{"compound": "HfSiO4 (hafnium(IV) silicate)", "space_group": "I41/amd, #141", "system": "Ta substituting for Si", "method": "DFT (r2SCAN)", "r_min(Ta–O), charge state q = +1 [angstrom]": 1.82, "Ta dopant offset from the lattice site at q = +1 [angstrom]": 0.00, "r_min(Ta–O), charge state q = 0 [angstrom]": 1.87, "Ta dopant offset from the lattice site at q = 0 [angstrom]": 0.00, "r_min(Ta–O), charge state q = -2 [angstrom]": 1.90, "Ta dopant offset from the lattice site at q = -2 [angstrom]": 0.50}